Computed values

NaBaBr3 [#63] | DD-RSH-CAM with spin-orbit coupling | calculated DD-RSH-CAM minimum direct gap minus fundamental gap 0.20 eV
Cs3SrSiS4I [#14] | DD-RSH-CAM with spin-orbit coupling | calculated DD-RSH-CAM minimum direct gap minus fundamental gap 0.00 eV
Zn2AsN3 [#36] | DD-RSH-CAM with spin-orbit coupling | calculated DD-RSH-CAM minimum direct gap minus fundamental gap 0.10 eV
lithium metavanadate [#60] | DD-RSH-CAM | calculated DD-RSH-CAM minimum direct gap minus fundamental gap 0.00 eV
Cs2SnTe4 [#5] | DD-RSH-CAM with spin-orbit coupling | calculated DD-RSH-CAM minimum direct gap minus fundamental gap 0.17 eV
Mg2TaN3 [Cmc21] | DD-RSH-CAM with spin-orbit coupling | calculated DD-RSH-CAM minimum direct gap minus fundamental gap 0.17 eV
MgIn2SnN4 [Pmn21] | DD-RSH-CAM with spin-orbit coupling | calculated DD-RSH-CAM minimum direct gap minus fundamental gap 0.00 eV
BeSnO3 [#63] | DD-RSH-CAM with spin-orbit coupling | calculated DD-RSH-CAM minimum direct gap minus fundamental gap 0.10 eV
InNbO3 [#160] | DD-RSH-CAM with spin-orbit coupling | calculated DD-RSH-CAM minimum direct gap minus fundamental gap 0.25 eV
triberyllium dinitride [#206] | DD-RSH-CAM | calculated DD-RSH-CAM minimum direct gap minus fundamental gap 0.00 eV
PbZrTiSnO6 [#160] | DD-RSH-CAM with spin-orbit coupling | calculated DD-RSH-CAM minimum direct gap minus fundamental gap 0.00 eV
siliceous ferrierite (silicon dioxide) [#71] | DD-RSH-CAM | calculated DD-RSH-CAM minimum direct gap minus fundamental gap 0.00 eV
TlBO2 [R-3] | DD-RSH-CAM with spin-orbit coupling | calculated DD-RSH-CAM minimum direct gap minus fundamental gap 0.09 eV
β-rhodium sesquioxide | DD-RSH-CAM with spin-orbit coupling | calculated DD-RSH-CAM minimum direct gap minus fundamental gap 0.01 eV
PMW [#62] | DD-RSH-CAM with spin-orbit coupling | calculated DD-RSH-CAM minimum direct gap minus fundamental gap 0.00 eV
SrAlH5 [#19] | DD-RSH-CAM with spin-orbit coupling | calculated DD-RSH-CAM minimum direct gap minus fundamental gap 0.10 eV
Sr2PH [#14] | DD-RSH-CAM with spin-orbit coupling | calculated DD-RSH-CAM minimum direct gap minus fundamental gap 0.13 eV
CdI [#160] | DD-RSH-CAM with spin-orbit coupling | calculated DD-RSH-CAM minimum direct gap minus fundamental gap 0.00 eV
Li6WNiAs4 [#23] | DD-RSH-CAM with spin-orbit coupling | calculated DD-RSH-CAM minimum direct gap minus fundamental gap 0.32 eV
LiCd2AlTe4 [#31] | DD-RSH-CAM with spin-orbit coupling | calculated DD-RSH-CAM minimum direct gap minus fundamental gap 0.00 eV
lead zirconate titanate 50/50 [#160] | DD-RSH-CAM with spin-orbit coupling | calculated DD-RSH-CAM minimum direct gap minus fundamental gap 0.00 eV
MgAl4S7 [#216] | DD-RSH-CAM | calculated DD-RSH-CAM minimum direct gap minus fundamental gap 0.00 eV
Ba4HgAl6O14 [#121] | DD-RSH-CAM with spin-orbit coupling | calculated DD-RSH-CAM minimum direct gap minus fundamental gap 0.00 eV
YWN3 [#161] | DD-RSH-CAM with spin-orbit coupling | calculated DD-RSH-CAM minimum direct gap minus fundamental gap 0.08 eV